amorphous phase of InGaZnO4 (3 K/ps quench), random atom, in the absence of defects / LAK ΔSCF on r2SCAN geometries (remark: not checked against measurements; a learned potential made the glass) / core-level Ga 2p binding-energy shift (relative to its element's mean in the defect-free film, mean over 14 sites): -0.10 eV / core-level Ga 2p binding-energy shift (relative to its element's mean in the defect-free film, lowest of 14 sites): -0.54 eV / core-level Ga 2p binding-energy shift (relative to its element's mean in the defect-free film, highest of 14 sites): 0.41 eV / scatter (1σ) of the core-level Ga 2p binding-energy shift (over 14 sites): 0.26 eV / core-level Ga 2p binding-energy shift (relative to its element's mean in the defect-free film, mean over the 11 sites where it's bonded to 4 O): -0.15 eV / core-level Ga 2p binding-energy shift (relative to its element's mean in the defect-free film, mean over the 3 sites where it's bonded to 5 O): 0.11 eV
amorphous In-Ga-Zn-O (In:Ga:Zn = 4:2:3), Ga atom (neighbours O at 1.84, 1.85, 1.90 and 1.90 Å; nearest metal In at 3.07 Å), sample 3, generated by quenching, no defect introduced / HSE06 ΔSCF on r2SCAN geometries (remark: not checked against measurements; a learned potential made the glass) / core-level Ga 2p binding-energy shift (relative to its element's mean in the defect-free film): -0.07 eV
beta-Ga2O3 (space group C2/m), S on O's site next to interstitial O, charge 0, on the O site with 3 Ga at 1.84 to 1.94 Å, atom: Ga with 3 O at 1.81 to 1.82 Å and 1 S at 2.25 Å, 2.3 Å from the defect / PBEsol ΔSCF on r2SCAN geometries (remark: such values missed their lab check, which had only other elements) / core-level Ga 2p binding-energy shift (relative to the same site in the perfect crystal): 0.35 eV / core-level Ga 2p binding-energy shift (relative to the mean over Ga's sites in the perfect crystal): 0.42 eV
GaAs, Sn atom occupying an As lattice site, charge -1, atom: Ga with 3 As at 2.46 Å and 1 Sn at 2.53 Å, 2.5 Å from the defect / r2SCAN ΔSCF (remark: such values missed their lab check, which had only other elements; one k-point can split like atoms by about 0.3 eV) / core-level Ga 2p binding-energy shift (relative to the perfect crystal): -0.68 eV / initial-state part of the Ga 2p shift (relative to the perfect crystal): -0.60 eV / final-state (screening) part of the Ga 2p shift (relative to the perfect crystal): -0.08 eV
amorphous indium gallium oxide with an atomic In:Ga ratio of 1:5, Ga atom (neighbours O at 1.94, 1.94, 1.98, 1.98 and 2.00 Å; nearest metal Ga at 2.91 Å; 2.5 Å from the defect) at an O vacancy (charge +2; the missing O was bonded to 3 Ga; nearest metals Ga at 2.0 Å, Ga at 2.1 Å, Ga at 2.5 Å, In at 3.0 Å and Ga at 3.3 Å) / r2SCAN ΔSCF (remark: not checked against measurements; a learned potential made the glass; without the cell's charged background, about 0.2 eV higher per unit of positive charge) / core-level Ga 2p binding-energy shift (relative to its element's mean in the defect-free film): 0.70 eV
GaN, Cl atom occupying a N lattice site, charge +2, atom: Ga with 3 N at 1.88 to 1.89 Å and 1 Cl at 2.37 Å, 2.4 Å from the defect / PBEsol ΔSCF on r2SCAN geometries (remark: such values missed their lab check, which had only other elements) / core-level Ga 2p binding-energy shift (relative to the perfect crystal): 1.43 eV
amorphous In-Ga-Zn-O (In:Ga:Zn = 1:3:2), Ga atom (neighbours O at 1.80, 1.84, 1.85 and 1.88 Å; nearest metal In at 3.01 Å), sample 5, generated by quenching, no defect introduced / HSE06 ΔSCF on r2SCAN geometries (remark: not checked against measurements; a learned potential made the glass) / core-level Ga 2p binding-energy shift (relative to its element's mean in the defect-free film): 0.06 eV
amorphous gallium zinc oxide with an atomic Ga:Zn ratio of 5:1, Ga atom (neighbours O at 1.85, 1.87 and 1.89 Å; H at 1.54 Å; nearest metal Ga at 3.02 Å; 1.54 Å from the defect) at interstitial H (charge -1; as H on metal; nearest metals Ga at 1.5 Å, Ga at 1.8 Å, Ga at 3.0 Å, Ga at 3.1 Å and Ga at 3.2 Å) / LAK ΔSCF on r2SCAN geometries (remark: not checked against measurements; a learned potential made the glass; usually not the lowest form at this charge; without the cell's charged background, about 0.2 eV higher per unit of positive charge) / core-level Ga 2p binding-energy shift (relative to its element's mean in the defect-free film): -0.21 eV